Calculated properties

Task: estimate the GGA-PBEsol result for atomic boron adsorbed on the (111) surface of Cu (space group Fm-3m) (stepped (557) face without reconstruction, close-packed A ledges with square microfacets, 12.4 Å terrace width, one B adatom per 7.6 Å of ledge, sitting in an hcp hollow halfway across the terrace and binding 3 terrace Cu atoms) (remark: converged only to about 0.04 eV).
Answer: work function change relative to the clean surface 0.09 eV

Q: What does GGA-PBEsol give for a foreign Zn atom on the (110) crystal face of Mo (space group Im-3m) (Zn terrace adatom, non-reconstructed (5 4 -1) slab, steps ∥ [1-11], 11.5 Å terraces, 8.1 Å of step per adatom) (remark: converged only to about 0.04 eV)?
A: The work function change relative to the clean surface is -0.16 eV.

Q: What does GGA-PBEsol give for atomic chlorine adsorbed on the (111) surface of Rh (space group Fm-3m) (Cl in a mid-terrace hcp site on unreconstructed vicinal (332), coordinated to 3 terrace Rh, close-packed B-type steps (triangular microfacet), terrace width 12.3 Å, one Cl per 8.0 Å of step) (remark: converged only to about 0.04 eV)?
A: The work function change relative to the clean surface is -0.03 eV.